First-principles data

- CaPtZn<sub>2</sub>Si (Imm2): r2SCAN bare Drude plasma energy 5.80 eV, lowest bare plasma energy over all polarisations 5.38 eV, lowest volume plasmon energy E<sub>p</sub> 14.32 eV, plasmonic FOM (−Re ε/Im ε) at 633 nm 0.90, solar absorptance of an opaque sample 33 %, visible light transmittance of a 10 nm film 39 %
- HgB<sub>2</sub>F<sub>6</sub> (C2/c): r2SCAN+rVV10 shifted to the HSE06 gap optical absorption edge at 1 μm⁻¹ (direct transitions only) 3.85 eV, theoretical excess of the optical onset over the energy gap 0.11 eV, optical absorption edge at 10 μm⁻¹ (direct transitions only) 4.38 eV, α<sub>direct</sub> at λ = 589 nm 0.00 per μm, ideal PCE at 0.5 μm absorber thickness (direct transitions only) 0.2 %
- ScPd4Au3 (I4/mmm): r2SCAN Bader partial charge averaged over Sc sites 1.69 e, Bader partial charge averaged over Pd sites -0.21 e, Bader partial charge averaged over Au sites -0.28 e
- C10H4AgN2S8 (Pnnm): r2SCAN+rVV10 ε′(633 nm) 4.3, imaginary part of the dielectric function at 633 nm 0.18
- MnGeF<sub>6</sub> (Fm-3m): r2SCAN+U ∂E<sub>g</sub>/∂p -41.7 meV/GPa, theoretical derivative of the band gap with respect to ln V 3.51 eV, theoretical hydrostatic deformation potential of the lowest direct gap (dE/d ln V) 3.51 eV, normalized volume derivative of the magnetic moment, (V/M)(dM/dV) 0.03, inverse volume compressibility 84.2 GPa
- AgCuBr<sub>6</sub> (P-1): r2SCAN+rVV10 V/N 30.1 Å3/atom
- SrScIn (P4/nmm): r2SCAN ρλ figure of merit along the worst transport axis 522 ×10⁻¹⁶ Ω m²
- Na<sub>2</sub>SnSi<sub>2</sub>O<sub>7</sub> (P-1): r2SCAN + spin-orbit coupling magnitude of the valence-band spin splitting 0.00 meV, valence-band spin-splitting constant 0.00 eV Å, SOC-induced conduction-band spin splitting 0.00 meV, spin-splitting parameter α of the conduction band 0.00 eV Å